Computed values

| Crystal | Symmetry | Case | Method | Remark | Result |
|---|---|---|---|---|---|
| α-aluminum(III) oxide | R-3c | Zn substitutional on Al neighboring an Y substitutional on Al (Zn_Al–Y_Al), charge +1, spin 1, about C1 symmetry, nucleus: O with 2 Al at 1.89 to 1.91 Å, 1 Zn at 2.05 Å and 1 Y at 2.12 Å, 2.61 Å from the atom with the most spin | r²SCAN on HSE06 geometries | the sign means little, as η is near 1 | quadrupole coupling eQVzz/h of ¹⁷O -3.38 MHz |
| beta-Ga2O3 | C2/m | F on O's site next to Fe on Ga's site, charge 0, spin 2, on the O site with 3 Ga at a mean 1.91 Å and the Ga site with 6 O at a mean 2.00 Å, about C1 symmetry, nucleus: O with 2 Ga at 1.81 to 1.82 Å and 1 Fe at 1.98 Å, 1.98 Å from the atom with the most spin | r²SCAN on HSE06 geometries | - | quadrupole coupling eQVzz/h of ¹⁷O 5.78 MHz; net spin on the atom (in its Voronoi cell) 0.075 electrons |